Calculated properties

Calculations on RbKSn2O3 [R-3m] (-0.5% biaxial strain in the (0001) plane) with LDA (VWN) yield a calculated band gap of 0.90 eV.
With PET-OMAD-S (machine-learned potential), we obtain for cubic CdZnGa4O8 [F-43m] (uniaxial strain ∥ [001]: +1%) a mean atomic volume of 11.0 A^3/atom.